DFT results

At the rev-vdW-DF2 level, RuCl2(CO)3 adsorbed on Ru/Si-terminated CsCl-type RuSi(110) precovered with 5.1 Cl per nm² (in-plane cell area 0.97 nm²) (remark: the surface itself rearranges; an adsorbed state may be short-lived) shows a q_Bader(ads) of -0.70 e, a work function change upon adsorption, ΔΦ of 0.40 eV and a harmonic ν_max of the adsorbate of 2062 1/cm.

At the rev-vdW-DF2 level, O2 adsorbed on (112)-oriented, Si-terminated tetragonal WSi2 after prior adsorption of 12.9 O atoms/nm² (in-plane cell area 1.24 nm²) (remark: the surface itself rearranges; the layer rearranges into a higher form than its reference, and a lower one may exist; it may split as it lands; may include a further rebuilding of the surface) shows a q_Bader(ads) of -1.64 e, a work function change upon adsorption, ΔΦ of 0.20 eV and a harmonic ν_max of the adsorbate of 823 1/cm.

At the r²SCAN+rVV10 level, aniline adsorbed on bare anatase TiO2(001) (undissociated, 0.78 molecules/nm²) (remark: the real surface's reconstruction is left out; the surface is metastable, as it has a lower form; a bond of the surface opens) shows a total Bader charge summed over the adsorbate atoms, net of nuclear charge of 0.14 e and an adsorption-induced vacuum level shift of -0.29 eV.

At the rev-vdW-DF2 level, CHCHCHCC adsorbed on η2-CuAl(001) terminated by Al and Cu (axes b < c < a) (remark: the surface itself rearranges) shows a q_Bader(ads) of -3.19 e, an adsorption-induced work function shift Δφ for a surface area of 1.23 nm² per adsorbate of -0.04 eV and a harmonic ν_max of the adsorbate of 3015 1/cm.

At the r²SCAN+rVV10 level, OH adsorbed on the clean α-Al2O3(1-102) surface (undissociated, 0.82 molecules/nm²) (remark: the gap nearly closes, so it's sensitive to the cell and method) shows a total Bader charge summed over the adsorbate atoms, net of nuclear charge of -0.54 e, an adsorption-induced vacuum level shift of 0.36 eV and an absolute value of the Hirshfeld magnetic moment on the adsorbate of 0.37 μB.

According to rev-vdW-DF2, the SiF2CH3–TiSi2(131) adsorption system (Strukturbericht C54 substrate, Si/Ti termination, Miller indices in the a < b < c setting) has a q_Bader(ads) of -0.47 e, an adsorption-induced work function shift Δφ for a surface area of 1.11 nm² per adsorbate of 0.11 eV and a harmonic ν_max of the adsorbate of 3034 1/cm.

At the r²SCAN+rVV10 level, AlEt3 adsorbed on hydroxylated monoclinic HfO2(001), with 7.6 bridging OH per nm² (undissociated, 0.95 molecules/nm²) shows a total Bader charge summed over the adsorbate atoms, net of nuclear charge of 0.07 e and an adsorption-induced vacuum level shift of 0.28 eV.

According to rev-vdW-DF2, Rh(EtCp)(chd) adsorbed on Rh(211) precovered with 7.9 O per nm² (1.78 nm² cell, chd: 1,3-cyclohexadiene) (remark: the layer rearranges into a higher form than its reference, and a lower one may exist; an adsorbate's ring lies on the surface, and has nearly left its metal) has a q_Bader(ads) of 0.66 e, a work function change upon adsorption, ΔΦ of -1.37 eV and a harmonic ν_max of the adsorbate of 3154 1/cm.

At the rev-vdW-DF2 level, adsorbed SiH2I2 on the Si-terminated tetragonal-phase MoSi2(112) slab with a preadsorbed N(CH3)2 coverage of 4.0 nm⁻² (in-plane cell area 1.24 nm²) shows a q_Bader(ads) of 0.01 e, a work function change upon adsorption, ΔΦ of 0.23 eV and a harmonic ν_max of the adsorbate of 2186 1/cm.

At the rev-vdW-DF2 level, HCOO on F/Ru(0001) at an F precoverage of 11.8 atoms/nm² (in-plane cell area 1.02 nm²) shows a q_Bader(ads) of -0.37 e, a work function change upon adsorption, ΔΦ of -0.50 eV and a harmonic ν_max of the adsorbate of 3021 1/cm.

At the rev-vdW-DF2 level, a SiF4 adsorbate on Si-terminated TaSi2(10-12) bearing 3.9 Cl atoms nm⁻² (in-plane cell area 1.53 nm²) shows a q_Bader(ads) of -0.05 e, a work function change upon adsorption, ΔΦ of -0.02 eV and a harmonic ν_max of the adsorbate of 981 1/cm.

At the r²SCAN+rVV10 level, hexafluoroacetylacetone (enol) adsorbed on GaN(0001), with NH2 on three in four of the top Ga atoms and NH3 on the rest (undissociated, 0.95 molecules/nm²) (remark: the slab has an unscreened polarization field; at best metastable, as a reacted form is lower in r2SCAN+rVV10) shows a total Bader charge summed over the adsorbate atoms, net of nuclear charge of -0.07 e and an adsorption-induced vacuum level shift of 0.17 eV.